Simulation summary

[r2SCAN+rVV10] (110)-oriented SrTiO₃/BaTiO₃ perovskite superlattice, 1 and 3 cation planes in turn, stress-free (remark: not checked against measurements): energy with respect to 0.25 SrTiO₃ + 0.75 BaTiO₃ in their perovskite phases = 18.7 meV per formula unit